First-principles data

Within RPBE//rev-vdW-DF2, the elementary step acac* + N2H4* -> Hacac* + NH2NH* on the Pt(111) surface (Hacac: acetylacetone (enol), acac: acetylacetonate) (remark: a lower minimum lies just before the saddle) is found to have an Ea relative to separately adsorbed reactants of 0.44 eV.
tetragonal (P42/nmc) Hf0.5Zr0.5O2 with La on 3.12% of the cation sites and P on 3.12% of the cation sites (stress-free, one quasi-random Hf15Zr15LaPO64 cell) was studied in r2SCAN+rVV10 (remark: the tetragonal cell is distorted, and is tetragonal only on average), where its effective coordination number around La equals 7.8, its average bond distance of La to its bonded neighbors equals 2.407 Å, its effective coordination number around Hf equals 6.4, its average bond distance of Hf to its bonded neighbors equals 2.129 Å, its effective coordination number around Zr equals 6.6 and its average bond distance of Zr to its bonded neighbors equals 2.144 Å.
Within transition-state theory on RPBE//r2SCAN+rVV10, the etch step (*N)3Si(NH2) + HF(g) + H2O(g) → (*N)2SiF(NH2) + *NH + H2O(g) (HF breaking the Si-N back bond, with H2O as the proton's relay) on amorphous Si3N4 with 4.3 NH2 and 4.3 NH per nm² (at the Si that starts bonded to N at 1.72, N at 1.75, N at 1.77 and N at 1.77 Å, whose 1.77 Å bond breaks, 1.16 nm² cell) (remark: r2SCAN+rVV10 missed its lab check on barriers; a higher saddle may lie on the way; a lower path may exist; a proton is already shared or passed in the adsorbed state; its edge-sharing tetrahedra may be unusually reactive; one patch of a glass that a learned potential made; one site of one small amorphous model; the surface is metastable, as it has a lower form) is found to have a log10 of the rate constant in s⁻¹ for passage from the adsorbed state through the TS at 25 °C of -20.7, a log10 of the rate constant in s⁻¹ for passage from the adsorbed state through the TS at 250 °C of -6.2 and a log10 of the rate constant in s⁻¹ for passage from the adsorbed state through the TS at 600 °C of 1.6.
the reaction AlCl3* → AlCl2* + Cl* on Al-terminated θ-CuAl2(001) precovered with 2.2 dmap per nm² (1.83 nm² cell, dmap: 1-dimethylamino-2-propoxide) was studied in RPBE//rev-vdW-DF2 (remark: the surface itself rearranges; the layer rearranges into a higher form than its reference, and a lower one may exist), where its intrinsic activation energy of the surface step, from the adsorbed reactant equals 0.72 eV.